GaMe3 adsorbed on chlorinated monoclinic HfO2(-111), with 2.3 terminal Cl and 6.9 bridging Cl per nm², molecular adsorption, coverage 0.76 nm⁻²
functional: rev-vdW-DF2//r2SCAN+rVV10
remark: not checked against measurements
electronic adsorption energy ΔE$_{ads}$, exothermic negative: -0.44 eV

clean Si(001)-2×1, reaction B2H6(g) → BH3* + BH3* (dissociative adsorption; the two halves go to opposite ends of two neighbouring dimers) at whichever two nearby dimer atoms give the lowest path (bare Si and bare Si), 2.36 nm² cell
functional: r2SCAN+rVV10
zero-point correction to the activation barrier (from an intermediate): -0.10 eV
change in the transition-state energy on including ZPE, versus separated reactants: -0.12 eV
ZPE(adsorbed state before reaction) − ZPE(separated reactants): 0.01 eV
zero-point vibrational contribution to the energy of reaction, with the separated reactants as the zero of energy and the product as the final state: -0.11 eV

cubic BAs (F$\bar{4}$3m), Ta$_{\mathrm{i}}$ center
functional: r2SCAN with HSE06 band edges
remark: a lower state may be missing; spin-orbit coupling matters here, and is left out; less sure for a partly filled d or f shell
donor level (1+/0) above E$_v$: 1.01 eV
donor level (1+/0) below E$_c$: 0.82 eV
acceptor level (0/1−) above E$_v$: 1.52 eV
acceptor level (0/1−) below E$_c$: 0.31 eV

Al adatom on Al-terminated D023 Al3Zr(110), bulk-terminated, minimum-surface-energy termination
functional: PBEsol
remark: the same calculation in r2SCAN missed its lab check on pure metals' adatoms
energy barrier to migration parallel to [$\bar{1}$10]: 0.80 eV
activation energy for diffusion along [$\bar{1}$10] (formation + migration), stoichiometric crystal at 300 °C: 1.09 eV
energy barrier to migration at right angles to [$\bar{1}$10]: 1.13 eV
sum of formation and migration energies for diffusion across [$\bar{1}$10], stoichiometric composition at 300 °C: 1.43 eV

TiAlN2 (I41/amd), Sn on N's site, an ordered alloy
functional: r2SCAN
remark: not checked against measurements
dissolution energy of Sn with bulk Sn and N$_2$ as reference states: 13.98 eV

α-cristobalite SiO2(101) with 2.4 OSiMe3 and 2.4 OH per nm², C atom (bonded to H, O and 2 C) of intact adsorbed AlMe2(OiPr), coverage 0.61 per nm²
functional: PBEsol ΔSCF on r2SCAN+rVV10 geometries
remark: not checked against measurements; one of several forms of this termination
C 1s XPS chemical shift vs. C bonded to H, O and 2 C in gaseous dimethylaluminium isopropoxide: -1.56 eV

gas-phase bond fission of SiH$_2$FBr yielding SiH$_2$Br + F
functional: CCSD(T)//ωB97X-D3(BJ)
remark: not checked against measurements
BDE at 0 K: 6.55 eV

reaction Ti(N(CH3)2)CpN* + H* → TiCpN* + HN(CH3)2* on N/Ti-terminated TiN(100)
functional: rev-vdW-DF2
remark: this method missed its lab check; the saddle is only one stage's, and another may be higher; DFT didn't follow the whole path
ΔE‡ from the separately adsorbed reactants: 1.40 eV

Si atom occupying an Ti site in amorphous Ti$_{47}$N$_{33}$O$_{20}$, average over sites
functional: r2SCAN
remark: not checked against measurements; a learned potential made the glass; some hops differ from the host atom's; sites were chosen for an easy hop of the host's atom
dopant–vacancy pair binding energy, adjacent Ti vacancy, positive if attractive: 0.78 eV
activation energy of the vacancy hop relative to that of Ti itself (difference in barriers minus vacancy binding): -0.91 eV

amorphous Al$_2$O$_3$ with 7.2×10¹⁴ OH/cm², bis(tert-butylimido)bis(dimethylamido)molybdenum adsorbed on a full inhibitor layer of butylphosphonic acid (bound by BuPO3H2 + OH* → PC4H10O3* + H2O; 5.4 per nm²), lateral cell area 1.11 nm², under 10 Pa of gas
functional: transition-state theory on HSE06-D3(BJ)//r2SCAN+rVV10
remark: not checked against measurements; crowded by its periodic images; one patch of a glass that a learned potential made; the reference layer relaxed to a lower form; the slab has a lower form; with estimated vibrations
log10 θ$_{eq}$ of the intact molecule at 250 °C, neglecting reactions: -9.0

a-Si$_3$N$_4$ with 4.3 NH$_2$/nm² and 4.3 NH/nm², reaction N-H* + Hf(MeCp)2Me2 → N-Hf(MeCp)2Me* + CH4 (Hf(MeCp)2Me2 = dimethylbis(methylcyclopentadienyl)hafnium), lateral cell area 2.33 nm², under 10 Pa of gas
functional: transition-state theory on ωB97M-V//r2SCAN+rVV10
remark: r2SCAN+rVV10 missed its lab check on sticking probabilities; its edge-sharing tetrahedra may be unusually reactive; one patch of a glass that a learned potential made; the slab has a lower form
log₁₀ of the net reaction rate per surface site (s⁻¹) at 150 °C, side reactions ignored: -5.9
log₁₀ of the net reaction rate per surface site (s⁻¹) at 250 °C, side reactions ignored: -5.4
log₁₀ of the net reaction rate per surface site (s⁻¹) at 350 °C, side reactions ignored: -5.1
log₁₀ of the net reaction rate per surface site (s⁻¹) at 450 °C, side reactions ignored: -4.8

dissociation of adsorbed CH$_3$CH$_2$CH$_2$CH into adsorbed CH$_3$CH$_2$CH$_2$C and H on Ru(10$\bar{1}$5)
functional: harmonic transition-state theory on optB88-vdW//rev-vdW-DF2
remark: the same calculation in rev-vdW-DF2 missed its lab check on barriers
log10 k$_{fwd}$ (s⁻¹) at 200 °C: 12.0
log10 k$_{fwd}$ (s⁻¹) at 300 °C: 12.2
log10 k$_{fwd}$ (s⁻¹) at 400 °C: 12.4
log10(k$_{rev}$/s⁻¹) at 300 °C, per site at unit coverages: 5.8

low-density a-InGaZnO$_4$ (ρ = 5.24 g/cm³), Ga atom (bonded to 4 O; 2.99 Å from the defect) at interstitial H (charge -1; as H on metal; nearest metals Zn at 1.6 Å, Zn at 1.7 Å, Ga at 3.0 Å, In at 3.1 Å and Zn at 3.1 Å)
functional: HSE06 on r2SCAN geometries
remark: such values missed their lab check; a learned potential made the glass; usually not the lowest form at this charge; includes a lasting rearrangement of the glass
C_Q (e²qQ/h) of ⁷¹Ga: 19.8 MHz

HfN (Fm$\bar{3}$m), 1/2[1$\bar{1}$0](111) slip
functional: LDA on r2SCAN geometries
remark: not checked against measurements
γ$_{usf}$ with in-plane atomic positions held fixed and relaxation along the plane normal: 2408 mJ/m²

α-Ga2O3 (R-3c), Fe on Ga's site, neutral, 5 unpaired electrons
functional: r2SCAN
Fe displacement from the ideal lattice site: 0.03 Å

reaction Rh(EtCp)(chd)* → Rh(cyclo[C(CHCH3)CHCHCHCH])(chd)* + H* on Rh(111) precovered with 10.2 H per nm², 1.57 nm² cell, chd: 1,3-cyclohexadiene
functional: r2SCAN+rVV10//rev-vdW-DF2
remark: the same calculation in rev-vdW-DF2 missed its lab check on clean surfaces' barriers; the slab's lower magnetic state isn't used
reaction barrier measured from the adsorbed reactant: 0.21 eV
change in apparent activation energy relative to the clean surface, both measured from the gas phase: 0.16 eV

cubic In$_2$O$_3$, Cu$_{\mathrm{In}}$ center, In site with S$_6$ symmetry, neutral charge state, 2 unpaired electrons, defect concentration 1×10²⁰ cm⁻³
functional: HSE06 (partly with r2SCAN force constants) + T-matrix and Boltzmann transport
remark: the same calculation in r2SCAN missed its lab check; leaves out scattering by the defect's spin or reorientation
drop in κ$_{lat}$ at T = 300 K: 3.7 %
300 K thermal resistivity rise due to defects: 3.0 m K/kW

CN adlayer on Al-terminated RuAl(100), simulation cell of 1.07 nm² in the surface plane
functional: rev-vdW-DF2
remark: the surface itself rearranges; may be far too high, as forms that rebuild the surface were set aside
electron work function at a surface coverage of 10.2 nm⁻²: 7.17 eV
average Bader charge per adsorbate at a coverage of 10.2 nm⁻²: -1.08 e

Si(nPr)Cl3 adsorbed on bare Mo(110), molecular adsorption, coverage 0.89 nm⁻²
functional: rev-vdW-DF2
remark: the same calculation in r2SCAN+rVV10 missed its lab check; at best metastable, as a reacted form is lower in r2SCAN+rVV10
electronic adsorption energy ΔE$_{ads}$, exothermic negative: -0.89 eV

monoclinic (P21/c) Hf0.5Zr0.5O2 with Al on 6.25% of the cation sites and Ta on 6.25% of the cation sites, clamped to the polar phase's (001) plane at +2% biaxial strain, in its own lowest orientation, one quasi-random Hf14Zr14Al2Ta2O64 cell
functional: r2SCAN+rVV10
mass density ρ: 7.881 g/cm3
effective infrared-active mode frequency: 344 cm⁻¹

antipolar orthorhombic (Pbca) ZrO2 with Ge on 6.25% of the cation sites, clamped to the polar phase's (001) plane at 0% biaxial strain, in its own lowest orientation, one quasi-random Zr30Ge2O64 cell
functional: r2SCAN+rVV10
remark: not checked against measurements
shortest lattice parameter of the pseudocubic cell: 5.005 Å
b$_{pc}$ (a$_{pc}$ ≤ b$_{pc}$ ≤ c$_{pc}$): 5.042 Å
largest pseudocubic lattice parameter: 5.296 Å

In-Ga-Zn oxide (amorphous, 5:1:3 metal atomic ratio), Zn atom (bonded to 4 O at 1.94 to 1.98 Å), defect-free quenched configuration #4
functional: r2SCAN with semicore states
remark: such values missed their lab check; a learned potential made the glass
nuclear quadrupole coupling constant C_Q of ⁶⁷Zn: 17.4 MHz

pair of neutral Sr atoms in vacuum, lowest-energy electronic solution found, vs. two non-interacting atoms
functional: scalar-relativistic PBE0
remark: not checked against measurements
V(r = 2.2 Å): 4.908 eV
V(r = 2.4 Å): 3.255 eV
V(r = 2.6 Å): 2.338 eV
V(r = 2.8 Å): 1.795 eV
V(r = 3 Å): 1.258 eV
V(r = 3.25 Å): 0.816 eV

solid Pb(C9H10NS2)2 (C9H10NS2 has SMILES CN(Cc1ccccc1)C(=S)[S-]), molecular crystal, space group P2/c, 2 formula units per primitive cell
functional: r2SCAN-D4//rev-vdW-DF2
remark: the same calculation in rev-vdW-DF2 missed its lab check on differences between like compounds
electronic energy change on sublimation (no vibrational terms): 196.9 kJ mol⁻¹
ΔH$_{sub}$(298 K) estimated as ΔE$_{static}$ − 2RT: 191.9 kJ mol⁻¹
D4 dispersion contribution to the static sublimation energy: 110.3 kJ mol⁻¹